DFT results

Q: What does r²SCAN with semicore states give for an O atom (bonded to 1 In, 1 Ga and 2 Zn at 1.90 to 2.17 Å) in a-InGaZnO₄ (low density, 4.75 g/cc) (defect-free, quenched sample 1) (remark: such values missed their lab check; a learned potential made the glass)?
A: The NQCC C_Q for ¹⁷O is 2.19 MHz.